DFT results

DFT-r2SCAN gives Ag2AuGe [F-43m] (on the lattice of Li2AuGe) an electronic density of states near the Fermi level (within about 0.2 eV) of 0.223 states/eV per atom and a mean Fermi velocity ⟨vF⟩ of 9.739 10⁵ m/s. DFT (LDA) predicts that rhombohedral CSi3 [No. 160] has an electronic density of states near the Fermi level (within about 0.2 eV) of 0.227 states/eV per atom and a mean Fermi velocity ⟨vF⟩ of 8.259 10⁵ m/s. DFT-PBEsol gives hexagonal WB [No. 187] an electronic density of states near the Fermi level (within about 0.2 eV) of 0.843 states/eV per atom, a mean Fermi velocity ⟨vF⟩ of 4.296 10⁵ m/s, a G_Hill of 86.05 GPa, an E_Hill of 236.1 GPa, an elastic modulus C11 of 398.3 GPa and an elastic modulus C12 of 265.1 GPa. In the lab, WB (β, orthorhombic Bf CrB-type, Cmcm) shows a Young's modulus of 608 GPa. DFT-PBEsol predicts that orthorhombic WPt2 [No. 71] has an electronic density of states near the Fermi level (within about 0.2 eV) of 0.550 states/eV per atom, a mean Fermi velocity ⟨vF⟩ of 5.689 10⁵ m/s, a G_Hill of 158.2 GPa, an E_Hill of 408.5 GPa, a Poisson's ratio (Voigt–Reuss–Hill average) of 0.291 and a longitudinal sound velocity vl (polycrystalline) of 5.031 km/s. DFT-r2SCAN gives CrB-type TaB an electronic density of states near the Fermi level (within about 0.2 eV) of 0.199 states/eV per atom, a mean Fermi velocity ⟨vF⟩ of 6.740 10⁵ m/s, an isotropically averaged Drude plasma energy of 5.157 eV and a product of resistivity and electron mean free path, averaged over directions of 14.32 10⁻¹⁶ Ω m². DFT-PBEsol predicts that TaWC [P3m1] has an electronic density of states near the Fermi level (within about 0.2 eV) of 0.325 states/eV per atom, a mean Fermi velocity ⟨vF⟩ of 6.769 10⁵ m/s, a G_Hill of 175.8 GPa, an E_Hill of 441.6 GPa, an elastic modulus C11 of 546.5 GPa and an elastic modulus C12 of 146.4 GPa. DFT-PBEsol gives trigonal RhRu [No. 156] (at the lattice parameters of RhCu) an electronic density of states near the Fermi level (within about 0.2 eV) of 0.939 states/eV per atom, a mean Fermi velocity ⟨vF⟩ of 5.147 10⁵ m/s, an isotropically averaged Drude plasma energy of 8.180 eV, a Drude plasma frequency for light polarized in the basal plane of 8.835 eV, a Drude plasma frequency for light polarized along c of 6.681 eV and a product of resistivity and electron mean free path, averaged over directions of 4.791 10⁻¹⁶ Ω m². DFT-PBEsol predicts that trigonal CuNiAl3 [No. 156] (at the lattice parameters of PtNiAl3) has an electronic density of states near the Fermi level (within about 0.2 eV) of 0.204 states/eV per atom, an isotropically averaged Drude plasma energy of 5.576 eV, a Drude plasma frequency for light polarized in the basal plane of 5.910 eV, a Drude plasma frequency for light polarized along c of 4.840 eV, a product of resistivity and electron mean free path, averaged over directions of 14.74 10⁻¹⁶ Ω m² and a resistivity–mean free path product in the basal plane of 13.25 10⁻¹⁶ Ω m². DFT-PBEsol predicts that β-LiAl has an electronic density of states near the Fermi level (within about 0.2 eV) of 0.180 states/eV per atom, a mean Fermi velocity ⟨vF⟩ of 5.512 10⁵ m/s, an isotropically averaged Drude plasma energy of 3.063 eV and a product of resistivity and electron mean free path, averaged over directions of 30.48 10⁻¹⁶ Ω m². DFT (LDA) predicts that L12 ZrIr3 has an electronic density of states near the Fermi level (within about 0.2 eV) of 0.663 states/eV per atom and a mean Fermi velocity ⟨vF⟩ of 5.348 10⁵ m/s. DFT-PBEsol gives blue gold (AuIn2) (uniaxial strain ∥ [110]: +2%) an electronic density of states near the Fermi level (within about 0.2 eV) of 0.349 states/eV per atom, a mean Fermi velocity ⟨vF⟩ of 11.33 10⁵ m/s, an isotropically averaged Drude plasma energy of 7.337 eV, a product of resistivity and electron mean free path, averaged over directions of 11.27 10⁻¹⁶ Ω m², an E_strain of 1.912 meV/atom and a stress along the uniaxial loading direction (positive for tension) of 1.361 GPa. DFT-PBEsol gives AlB2-type TiB2 [No. 191] (-1.5% (0001) biaxial strain) an electronic density of states near the Fermi level (within about 0.2 eV) of 0.124 states/eV per atom, an isotropically averaged Drude plasma energy of 3.856 eV, a Drude plasma frequency for light polarized in the basal plane of 3.965 eV, a Drude plasma frequency for light polarized along c of 3.630 eV, a product of resistivity and electron mean free path, averaged over directions of 21.87 10⁻¹⁶ Ω m² and a resistivity–mean free path product in the basal plane of 20.03 10⁻¹⁶ Ω m².